Simulation summary

With HSE12s, we obtain for RhPtGe₂ [#31] a mean density of states in a window of roughly ±0.4 eV centred on EF of 0.150 states/eV per atom.
With HISS, we obtain for La substituting for Ba (site 1 of 2) in six-layer hexagonal barium ruthenate (1 of 6 replaced) (remark: doubtful) a mean density of states in a window of roughly ±0.4 eV centred on EF of 0.173 states/eV per atom.
With r2SCAN+SOC, we obtain for neutral interstitial Ir in Ir₂Al₃ [#164] (calculated in a cell of 45 atoms) a mean density of states in a window of roughly ±0.4 eV centred on EF of 0.419 states/eV per atom.
Calculations on a neutral Ga vacancy (site 2 of 5) in Y₃TiGa₁₂ [#123] (calculated in a cell of 32 atoms) with HISS yield a mean density of states in a window of roughly ±0.4 eV centred on EF of 0.306 states/eV per atom.